Calculated properties

MoBS3 (P-3m1) by r²SCAN+rVV10 => energy of formation -0.8 eV per atom
Sc9Ta3Mo8Ge4Si12 (Pm) by r2SCAN meta-GGA => energy of formation -0.7 eV per atom
tetragonal BaAuF (#129) by r2SCAN meta-GGA => energy of formation -2.4 eV per atom
monoclinic ordered SiTe0.5S1.5 (#14) by r²SCAN+rVV10 => energy of formation -0.5 eV per atom
wurtzite beryllium sulphide by r2SCAN meta-GGA => energy of formation -1.2 eV per atom [observed: BeS (F-43m): formation enthalpy = -233.9 kJ/mol (298 K)]
rhombohedral bismuth titanate (#148) by r2SCAN meta-GGA => energy of formation -2.2 eV per atom
monoclinic Sc3ZrCoRh3SbTe3 (#8) by r²SCAN+rVV10 => energy of formation -1.1 eV per atom
rhombohedral CaTb3Sc4Te8 (#166) by r2SCAN meta-GGA => energy of formation -1.4 eV per atom
Dy4Mg2ZrGeO12 (P-1) by r2SCAN meta-GGA => energy of formation -3.4 eV per atom
hexagonal Ta2CN (#194) by r2SCAN meta-GGA => energy of formation -1.0 eV per atom
orthorhombic Ti5VBe2B10 (#38) by r2SCAN meta-GGA => energy of formation -0.9 eV per atom
rhombohedral BiNOF6 (#146) by r²SCAN+rVV10 => energy of formation -1.6 eV per atom
rhombohedral ScIn17N18 (#160) by r²SCAN+rVV10 => energy of formation -0.2 eV per atom
Li3Ni7TiO11 (P1) by r2SCAN meta-GGA => energy of formation -1.7 eV per atom
trigonal Rh6Sn5Bi (#143) by r2SCAN meta-GGA => energy of formation -0.4 eV per atom
orthorhombic Ca2Pd4Sn3 (#64) by r2SCAN meta-GGA => energy of formation -0.7 eV per atom